First-principles data

Task: estimate the PBE+D3(BJ) result for Ag3AuI4 (silver gold iodide) (space group P3m1) ((0001) plane strained biaxially by -0.5%).
Answer: E_strain 0.285 meV/atom and half-trace of the in-plane stress tensor (compression negative) -0.285 GPa

Task: estimate the revTPSS result for MgSc2C2 (magnesium scandium carbide) (space group P-6m2) ((0001) plane strained biaxially by +1%).
Answer: E_strain 1.801 meV/atom and half-trace of the in-plane stress tensor (compression negative) 2.294 GPa

Task: estimate the rigid-ion Morse (force field) result for ordered Mg0.5Zn0.5O (space group R-3m) ((0001) plane strained biaxially by +1%).
Answer: E_strain 2.088 meV/atom and half-trace of the in-plane stress tensor (compression negative) 3.541 GPa

Q: What does PBEsol give for SnWO5 (space group Pmn21) (-4.5% biaxial strain in the (010) plane)?
A: The E_strain is 79.36 meV/atom and the half-trace of the in-plane stress tensor (compression negative) is -20.82 GPa.